Calculations on gamma′-vanadium pentoxide (300 K) with r2SCAN meta-GGA yield a cubic anharmonic force as a percentage of the harmonic force at classical thermal displacements of 16, a percent of heat-carrying phonon scattering due to four-phonon processes of 19 and a percentage of κ_lat carried by phonon coherences of 27.

Calculations on monoclinic SrFe3(P2O7)2 (space group P21/c, monoclinic) (600 K) with r2SCAN+U yield a cubic anharmonic force as a percentage of the harmonic force at classical thermal displacements of 19, a percent of heat-carrying phonon scattering due to four-phonon processes of 12 and a percentage of κ_lat carried by phonon coherences of 36.

With r2SCAN meta-GGA, we obtain for monoclinic LuBiO4 (space group C2/c, monoclinic) (600 K) a cubic anharmonic force as a percentage of the harmonic force at classical thermal displacements of 22, a percent of heat-carrying phonon scattering due to four-phonon processes of 13 and a percentage of κ_lat carried by phonon coherences of 24.

With r2SCAN meta-GGA, we obtain for trigonal SrBi2O6 (space group P-31m, trigonal) (300 K) a cubic anharmonic force as a percentage of the harmonic force at classical thermal displacements of 15, a percent of heat-carrying phonon scattering due to four-phonon processes of 5 and a percentage of κ_lat carried by phonon coherences of 3.

With r2SCAN+rVV10, we obtain for orthorhombic LaInTe2 (space group Amm2, orthorhombic) (300 K) a cubic anharmonic force as a percentage of the harmonic force at classical thermal displacements of 18, a percent of heat-carrying phonon scattering due to four-phonon processes of 21 and a percentage of κ_lat carried by phonon coherences of 7.

Calculations on tetragonal In2TeS2 (space group I41md, tetragonal) (600 K) with r2SCAN+rVV10 yield a cubic anharmonic force as a percentage of the harmonic force at classical thermal displacements of 28, a percent of heat-carrying phonon scattering due to four-phonon processes of 31 and a percentage of κ_lat carried by phonon coherences of 14.

With r2SCAN meta-GGA, we obtain for MnB4 (space group Pnnm) (at 300 K) a cubic anharmonic force as a percentage of the harmonic force at classical thermal displacements of 13, a percent of heat-carrying phonon scattering due to four-phonon processes of 4 and a percentage of κ_lat carried by phonon coherences of 0.00.

Calculations on orthorhombic NaLuCl4 (space group Pbcn, orthorhombic) (300 K) with r2SCAN+rVV10 yield a cubic anharmonic force as a percentage of the harmonic force at classical thermal displacements of 24, a percent of heat-carrying phonon scattering due to four-phonon processes of 15 and a percentage of κ_lat carried by phonon coherences of 25.

Calculations on hexagonal MgO (magnesium oxide) (space group P63mc, hexagonal) (300 K) with r2SCAN meta-GGA yield a cubic anharmonic force as a percentage of the harmonic force at classical thermal displacements of 17, a percent of heat-carrying phonon scattering due to four-phonon processes of 4 and a percentage of κ_lat carried by phonon coherences of 0.00.

With r2SCAN meta-GGA, we obtain for CuSeO4 (space group P21/m) (at 600 K) a cubic anharmonic force as a percentage of the harmonic force at classical thermal displacements of 23, a percent of heat-carrying phonon scattering due to four-phonon processes of 25 and a percentage of κ_lat carried by phonon coherences of 23.

Calculations on cubic ZnBe3Te4 (space group P-43m, cubic) (600 K) with r2SCAN meta-GGA yield a cubic anharmonic force as a percentage of the harmonic force at classical thermal displacements of 25, a percent of heat-carrying phonon scattering due to four-phonon processes of 16 and a percentage of κ_lat carried by phonon coherences of 2.

With r2SCAN meta-GGA, we obtain for triclinic Ba3Te4O11 (space group P-1, triclinic) (300 K) a cubic anharmonic force as a percentage of the harmonic force at classical thermal displacements of 18, a percent of heat-carrying phonon scattering due to four-phonon processes of 22 and a percentage of κ_lat carried by phonon coherences of 44.